Calculated properties

Calculations on As on Ga's site with added H near the interface of Al2O3 on cation-terminated In0.5Ga0.5As(001) (interface 1 (cation-terminated upper (001) face of In0.5Ga0.5As under Al2O3), 3.1 Å into In0.5Ga0.5As) with TASK (remark: one site in one model; a metastable level in HSE06; the passivant doesn't stay bonded at the defect; its depth differs with its charge; the same calculation in HSE06 missed its lab check) yield a thermodynamic charge transition level ε(+1/0) referenced to the In0.5Ga0.5As valence band maximum of 0.81 eV.
Calculations on an O atom (neighbours In at 2.07 Å (which has 6 O), In at 2.08 Å (6 O), In at 2.11 Å (6 O)) in amorphous InGaO_x (In/Ga = 1/1) (defect-free, melt-quenched sample 7, broadened by 1 eV, energy scale aligned to the experimental peak of ZnO) with r2SCAN with a full core hole (remark: not checked against measurements; a learned potential made the glass) yield an O K-edge absorption cross section at the 1st of 3 peaks of 0.76 Mb, an oxygen K-edge photoabsorption cross section at peak 2 of 3 of 0.92 Mb and an O K-edge absorption cross section at the 3rd of 3 peaks of 0.42 Mb.
Calculations on the (C_O + V_O) complex in monoclinic hafnium(IV) oxide (O sites: CN = 4 to Hf, d_avg = 2.20 Å, and CN = 3 to Hf, d_avg = 2.08 Å, M = 0 μB (q = +2), 1 μB (q = +1), metastable at q = +2) with r2SCAN (remark: one charge is never the lowest (negative U); this method missed its lab check) yield an E(+1/+2) - E_VBM of 1.00 eV and an E_CBM - E(+1/+2) of 3.58 eV.
With r2SCAN, we obtain for Ga on Ge's site next to interstitial Li in diamond-cubic Ge (space group Fd-3m) (in its lowest form at each charge) a lowest principal elastic dipole moment at charge 0 (positive sign: defect expands the lattice) of 3.1 eV, a P2 (q = 0), elastic dipole tensor eigenvalue with P1 ≤ P2 ≤ P3 (positive for expansion) of 3.1 eV and a largest eigenvalue of the defect force-dipole tensor at charge 0 (positive when the defect expands the lattice) of 3.7 eV.
Calculations on an extra Co atom in hydrogenated amorphous silicon carbonitride (SiCN:H) with 21% H (mean over cells' lowest sites) with DD-PBE0 on r2SCAN geometries (remark: not checked against measurements; the glass is a bond-switching model; the guest binds to a flaw of the glass in some cells) yield an E(+2/+3) - E_VBM of 0.13 eV, an E(+1/+2) - E_VBM of 1.01 eV, an E(0/+1) - E_VBM of 2.25 eV and an E(-1/0) - E_VBM of 2.64 eV.
Calculations on an Al atom (bonded to 2 C and Cl, and to N of the surface) of intact adsorbed AlMe2Cl on bare GaN (10-10) substrate (surface coverage 1.01 nm⁻²) with r2SCAN+rVV10 (remark: at best metastable, as a reacted form is lower) yield a bonded Al–C distance of 1.96 Å, a bonded Al–Cl distance of 2.40 Å, an Al–N bond length to the surface of 1.91 Å and a height h above the top non-H atom of the adsorbate-free slab of 1.9 Å.
With PBEsol, we obtain for B transport along the Σ5 (001) twist grain boundary in fcc Ir (remark: the same calculation in r2SCAN missed its lab check) a migration activation energy Em of the B interstitial along [-130] of 1.85 eV.
Calculations on a Ga atom (with a share of the trapped electrons; neighbours O at 1.89, 1.89 and 1.93 Å; nearest metal Ga at 2.54 Å; 4.1 Å from the defect) at interstitial H (charge -1; as a hydroxyl; nearest metals Ga at 2.4 Å, Ga at 2.5 Å, Ga at 2.7 Å, Ga at 2.7 Å and Ga at 2.8 Å) in Ga2O3 in the amorphous phase with r2SCAN ΔSCF (remark: not checked against measurements; a learned potential made the glass; metals trap two of the electrons; without the cell's charged background, about 0.2 eV higher per unit of positive charge) yield a Ga 2p core-level binding energy shift relative to the Ga average in the defect-free film of -1.01 eV.
With HSE06, we obtain for N_O near the a-HfO2/a-InGaZn4O7 interface (mixed Ga/In/Zn coordination (1/1/2), 1.9 Å inside a-InGaZn4O7 from interface 2) (remark: one site in one model) a net spin magnetic moment in charge state +2 of 1 μB, a minimum bond length at the N atom (N–O bond), charge state +2 of 1.374 Å, a q_IAO(N), charge state +2 of -0.48 e and a largest Hirshfeld-projected spin on any one atom, an N atom, charge state +2 of 0.64 μB.
With CCSD(T)//ωB97X-D3(BJ), we obtain for the protonolysis reaction SiH2FI(g) + HF(g) → SiH2F2(g) + HI(g) (remark: the same calculation in ωB97M-V missed its lab check on activation energies; its basis overbinds saddles with such heavy atoms, so the barrier is probably too low) an enthalpic barrier at 298 K from infinitely separated reactants along the singlet reaction path of 89.9 kJ/mol.
Calculations on the gas-phase protonolysis Ti(CH3CH(CH3)O)4 + N2H4 → Ti(CH3CH(CH3)O)3(NH2NH) + CH3CH(CH3)OH with ωB97X-D3(BJ) yield a Ti–O interatomic distance for the bond that reacts in the first reactant of 1.80 Å, a Mayer bond order (MBO) of the reactive Ti–O bond in the first reactant of 0.97, a Hirshfeld stockholder charge of the first reactant's titanium atom of 0.60 e, a d(H–N) of the reacting bond in the second reactant of 1.02 Å and a H–N Mayer bond order in the second reactant (reacting bond) of 0.99.
Calculations on gaseous CuO2 (name: copper dioxide) with binary-encounter-Bethe (BEB) theory on G0W0 levels//ωB97X-D3(BJ) (remark: not checked against measurements; a ground state's spin is unsure) yield a Maxwell-averaged electron ionisation rate coefficient ⟨σv⟩ at Te = 2 eV of 7.1e-17 m³/s, a Maxwell-averaged electron ionisation rate coefficient ⟨σv⟩ at Te = 3 eV of 7.4e-16 m³/s, a Maxwell-averaged electron ionisation rate coefficient ⟨σv⟩ at Te = 5 eV of 5.8e-15 m³/s and a Maxwell-averaged electron ionisation rate coefficient ⟨σv⟩ at Te = 10 eV of 3.4e-14 m³/s.
Calculations on the etch step (*N)2(*NH)SiF + COF2(g) → (*N)2SiF2 + *NH(COF) (COF2 breaking the Si-N back bond (to *NH)) on (0001) face of beta-Si3N4 bearing 6.0 fluorine atoms and 6.0 NH groups per square nanometer (computational cell spanning 1.50 nm² in the surface plane) with r2SCAN+rVV10 yield a Si-F distance at the transition state (a bond that the reaction forms) of 1.98 Å, a N-C distance at the transition state (a bond that the reaction forms) of 1.71 Å, a scissile F–C bond length in the transition structure of 1.64 Å, a scissile Si–N bond length in the transition structure of 1.86 Å and a lower limit on the imaginary-mode frequency νi at the saddle point of 299 cm^-1.
With r2SCAN+rVV10, we obtain for the band of the antisymmetric N-C stretch of CH3 bonded to N (mixed with the rock of CH3 bonded to N; 3 modes per cell) at the reacting site after the step O-H* + Hf(NMe2)4 → O-Hf(NMe2)3* + HNMe2 on 4H-SiC(0001), with one OH on each top Si atom (1.0 nm² cell) (remark: not checked against measurements; an idealized termination; the product may have lower forms) an integrated IR absorption intensity per cell, polarised along the surface normal of 16 km/mol.
Calculations on an O atom (bonded to 1 In and 2 Ga at 1.84 to 2.21 Å) in amorphous InGaO_x (In/Ga = 1/5) (defect-free, melt-quenched sample 6) with r2SCAN with semicore states (remark: such values missed their lab check; a learned potential made the glass) yield a ¹⁷O QCC (C_Q) of 6.34 MHz.
With r2SCAN+rVV10, we obtain for the reaction Ge-Se + HF → Ge-F + H-Se of one molecule with one Ge-Se bond in GeSe glass (at one 2.4 Å bond picked as typical, with the attacked Ge bonded to 2 Se and 2 Ge, and the leaving Se to 2 Ge at an angle of 96° to the bond, at the transition state) (remark: a learned potential made the glass; the attacked bond doesn't fully break) a ν_imag (rest of the glass frozen) of 546 cm^-1, a distance of the departing selenium atom from the attacked germanium atom of 2.63 Å, a Ge···F separation of the attacked centre and the guest molecule's F of 2.15 Å, a F–H distance (F from the molecule, H the transferred atom) of 1.34 Å and a distance d(Se–H) between the leaving and transferred atoms of 1.60 Å.